Simulation summary

crystal & space group & case & method & calculated VBM–CBM gap [eV] \\
\hline
Ta5Fe & P4/mmm & +1.2% biaxial strain in the (100) plane & DFT (LDA) & 0.00 \\